Ta2C (P-3m1), interstitial Be | PBEsol on r2SCAN geometries (remark: not checked against measurements) | solution energy (against bulk Be) 1.62 eV
amorphous InGaZnO4 with a surface OH density of 6.9 nm⁻², band of the W-F stretch of F bonded to W (mixed with the bend of OH bonded to two Zn; the lower in wavenumber of 2 such; 2 modes per cell) at the reacting site after the step O-H* + WF6 → O-WF5* + HF, in-plane cell area of 1.2 nm² | r2SCAN+rVV10 (remark: such values missed their lab check in r2SCAN+rVV10; one small patch, and a learned potential made the glass; the product may have lower forms) | harmonic wavenumber (intensity-weighted mean) 631 cm-1 | harmonic wavenumber with D in place of H 590 cm-1
A-type La2O3, complex of substitutional Hf on the La site and substitutional Zr on the La site, net charge +2, at the O lattice position having 4 La atoms 2.37 to 2.45 Å away | r2SCAN | Bader charge of O (one atom 1.3 Å from the defect's centre) -1.35 e | Bader charge of O (one atom 1.8 Å from the defect's centre) -1.38 e | Bader charge of O (mean over 2 atoms 2.6 Å from the defect's centre) -1.37 e | Bader charge of La (mean over 2 atoms 2.8 Å from the defect's centre) 2.11 e | Bader charge of O (mean over 2 atoms 3.1 Å from the defect's centre) -1.35 e | Bader charge of O (one atom 3.5 Å from the defect's centre) -1.40 e
C (Fd-3m), substitutional Tc impurity, charge +1, spin 1, about Td symmetry, nucleus: C with 4 C at 1.53 to 1.55 Å, 4.39 Å from the atom with the most spin, mean of 12 alike | r2SCAN on HSE06 geometries | net spin on the atom (in its Voronoi cell) 0.000 electrons
amorphous SiO2 with 4.1 OH per nm², band of the rock of CH3 bonded to Si (mixed with the motion of the slab's own bonds; the 3rd highest in wavenumber of 3 such; one mode per cell) at the reacting site after the step O-H* + SiMe3Cl → O-SiMe3* + HCl, 1.5 nm² cell | PBEsol (remark: not checked against measurements; one small patch, and a learned potential made the glass; the product may have lower forms; less sure, as it couples to atoms that were held) | infrared intensity (per cell, field normal to the surface) 16 km/mol
clean monoclinic HfO2(-111) surface, one impact of a neutral 5 eV Cl atom, incidence along the surface normal, lateral distance 0.80 Å to the O atom 1.2 Å below the top and 1.59 Å to the Hf atom 1.2 Å below the top, slab temperature 0 K | r2SCAN molecular dynamics (remark: the total energy wasn't well conserved; one trajectory, not a mean) | kinetic energy of the atoms that stay (at the run's end, after 440 fs) 2.12 eV | gain in potential energy (at the run's end, after 440 fs) 1.20 eV | energy carried off by the damping that stands for the surrounding solid (at the run's end, after 440 fs) 1.77 eV
zinc-blende AlAs (F-43m), substitutional Fe on the Al site, energetically preferred configuration in each charge state | r2SCAN (remark: not checked against measurements) | isotropic principal value of the elastic dipole (positive if it expands the crystal) (charge 0) -0.4 eV
intergranular diffusion of hydrogen along the Σ5(210)[001] symmetrical tilt boundary of bcc niobium | RPBE (remark: the same calculation in r2SCAN missed its lab check) | segregation energy from its most stable site in bulk Nb (negative if bound) -0.05 eV
single aluminum adatom at the B-type step edge, with its triangular microfacet, on ruthenium (0001) | transition-state theory on PBEsol (remark: the same calculation in r2SCAN+rVV10 missed its lab check on barriers) | rate per path of hopping on the terrace (25 °C) 1.6e+09 s⁻¹ | rate per path of hopping on the terrace (100 °C) 7.6e+09 s⁻¹ | rate per path of hopping on the terrace (250 °C) 4.5e+10 s⁻¹ | rate per path of hopping on the terrace (400 °C) 1.2e+11 s⁻¹
non-crystalline Ga2O3, O atom (bonded to 3 Ga; 3.04 Å from the defect) at an O vacancy (charge 0; the missing O was bonded to 2 Ga; nearest metals Ga at 1.4 Å, Ga at 1.6 Å, Ga at 2.7 Å, Ga at 3.6 Å and Ga at 3.6 Å) | HSE06 on r2SCAN geometries (remark: such values missed their lab check; a learned potential made the glass) | quadrupole coupling C_Q of ¹⁷O 6.66 MHz
a free-standing (011) film of 8 cation layers cut from polar orthorhombic (Pca21) Hf0.5Zr0.5O2, polar axis c, Hf and Zr in alternate planes, 1×2 cell, with 1 × (OH⁻ added on the positive face and H⁺ added on the negative face) per 75 Å² cell | r2SCAN+rVV10 (remark: not checked against measurements; includes the effect of the field from its faces' net charge; the bare film is only metastable) | energy change from the bare film (per pair of charges put on the faces, taking up H2O, negative if favorable) -3.319 eV
otherwise clean (110)-oriented InAs surface, reaction CH3* → CH2* + H* (decomposition of an adsorbed fragment; the group's H moves to a surface As atom that is bonded to its site, and its C atom bonds to a surface In atom that is two bonds from its site) at two bonded surface atoms (In-CH3 and As-H), A = 1.57 nm² per surface cell | rev-vdW-DF2//r2SCAN+rVV10 (remark: r2SCAN+rVV10 missed its lab check on barriers) | activation barrier 3.14 eV | reverse barrier 1.37 eV
N2H4(ad) on a Mo(110) slab preloaded with 2.3 C5H4Et groups per nm², in-plane cell area 1.75 nm² | r2SCAN+rVV10//rev-vdW-DF2 (remark: the same calculation in rev-vdW-DF2 missed its lab check on clean surfaces; the clean surface's cell may differ in width) | change in adsorption energy from the clean surface (positive if weaker) 0.75 eV
bond-breaking step RhCl(PF3)2* → Rh(PF3)2* + chlorine adatom on rhodium (111) with a preadsorbed CO density of 7.6 nm⁻², in-plane cell area 1.57 nm² | harmonic transition-state theory on RPBE//rev-vdW-DF2 (remark: may be too fast, as any rise to the separated fragments isn't counted) | log10 of the forward rate constant in s⁻¹ (200 °C) 10.7 | log10 of the forward rate constant in s⁻¹ (300 °C) 11.1 | log10 of the forward rate constant in s⁻¹ (400 °C) 11.3 | log10 of the reaction probability per collision from the gas (300 °C, if the layer doesn't block it) -9.0
bare AlN(10-10), reaction GeH4(g) → GeH3* + H* (dissociative adsorption; GeH3 goes to the Al atom and H to the N atom) at two top atoms that face each other across a trough (bare Al and bare N), A = 1.23 nm² per surface cell | transition-state theory on RPBE//r2SCAN+rVV10 (remark: r2SCAN+rVV10 missed its lab check on barriers) | log10 of the rate of crossing the barrier in s⁻¹ (from the gas at 1 Torr, per free site, 1100 °C) 2.1 | log10 of the rate of crossing the barrier in s⁻¹ (from the gas at 1 Torr, per free site, 1350 °C) 2.4 | log10 of the rate of crossing the barrier in s⁻¹ (from the gas at 1 Torr, per free site, 1600 °C) 2.6
amorphous Si3N4 at surface coverages of 4.3 nm⁻² for NH2 and 4.3 nm⁻² for NH, band of the bend of NH bonded to two Si (one mode per cell) at the reacting site before the step N-H* + SiMe3(NMe2) → N-SiMe3* + HNMe2, in-plane cell area of 1.2 nm² | rev-vdW-DF2 (remark: such values missed their lab check in r2SCAN+rVV10; one small patch, and a learned potential made the glass) | harmonic wavenumber 959 cm-1
dissociation of adsorbed Al(CH2CHCH2)(C2H5)2 into adsorbed Al(CH2CHCH2)(C2H5) and C2H5 on the Al-terminated Ni2Al3(10-11) surface | rev-vdW-DF2 (remark: this method puts whole depositions too far uphill) | reaction energy (each species adsorbed separately) -0.54 eV
clean Al(111), N atom (in N2, which has no bond to the surface; bonded to N; one of 2 alike) of reacted N2O (split into N2 (with no bond to the surface) and O (on Al)), 0.91 nm⁻² coverage | r2SCAN ΔSCF on r2SCAN+rVV10 geometries (remark: not checked against measurements; other products may be lower) | initial-state part of the N 1s shift (relative to N bonded to N in gaseous N2O, after adding the adsorbate-free surface's work function) 0.27 eV
Si3H8* → SiH3SiH2* + SiH3* step on Si-terminated Mo3Si(110) already holding 3.7 PF3* per nm², in-plane cell area 1.35 nm² | RPBE//rev-vdW-DF2 (remark: the layer rearranges into a higher form than its reference, and a lower one may exist; the reactant is unbound in this method, so this means little) | activation barrier from the adsorbed reactant 1.20 eV
ZrN (Fm-3m), free-standing 0.62 nm diameter [111] nanowire, 20 atoms per repeat, as Zr10N10, 300 K, current along the wire | PBEsol on rescaled r2SCAN geometries (remark: not checked against measurements) | ballistic conductance (Fermi level shifted by -0.1 eV) 0.519 G₀
clean Cu2O(111) slab, C atom (in C5H8N2; bonded to 3 H and N; one of 2 alike) of reacted 1,3-dimethylimidazol-2-ylidene (turned into C5H8N2O (with O from the slab, with no bond to the surface)), 0.81 nm⁻² coverage | HSE06 ΔSCF on r2SCAN+rVV10 geometries (remark: not checked against measurements; another termination may be more stable; the surface is metastable, as it has a lower form; includes a rearrangement of the slab; other products may be lower) | core-level C 1s binding-energy shift (relative to C bonded to 3 H and N in gaseous IMe) 0.02 eV
m-ZrO2, substitutional N on the O site, O site in a shell of 3 Zr, mean radius 2.09 Å, charge states +1 and 0 with net moments of 0 μB and 1 μB respectively | DD-r2SCAN (remark: one charge is never the lowest (negative U); a lower electronic state was found; one vibration describes it poorly; such values missed their lab check) | Huang Rhys factor (charge +1, from the geometry of charge 0) 31 | effective phonon energy (charge +1, along the +1/0 configuration coordinate) 77 meV | effective phonon energy (charge 0, along the +1/0 configuration coordinate) 39 meV
AlF3, recoiling F atom, α-AlF3 structure, bonded to 2 Al, 176-atom cell at 0 K, kicked along [0.86 0.14 -1 0.32], 29° from pointing at a bonded neighbour, on a line that passes 0.9 Å from the Al atom 1.6 Å ahead, one trajectory after a recoil of 29.7 eV | r2SCAN molecular dynamics | distance of the struck atom from its site (at 29.95 fs) 2.80 Å | distance of the struck atom from its site (at 46.52 fs) 3.57 Å | distance of the struck atom from its site (at 69.41 fs) 3.71 Å | distance of the struck atom from its site (at 101.11 fs) 4.08 Å | distance of the struck atom from its site (at 151.93 fs) 4.47 Å | distance of the struck atom from its site (at 226.25 fs) 4.64 Å
hydroxylated α-Al2O3(0001) surface with 15.3 bridging OH groups per nm², ordered monolayer of the aminosilane C10H12F5NSi (O-H* + R-SiMe2(NMe2) → O-SiMe2R* + HNMe2, R = pentafluorophenyl), packing density 3.41 molecules/nm², 2 per supercell | rev-vdW-DF2 (remark: this kind of calculation missed its lab check; includes a rearrangement of the surface) | monolayer thickness (from the uncoated surface's top atom to the molecules', not counting H) 7.8 Å